DFT results

1. Al6 Fe1 Si2 [P-62m], substitutional Ge impurity at the Si site (GeSi), 1 out of 6: vdW-DF-cx DOS within ~0.4 eV of EF 0.369 states/eV per atom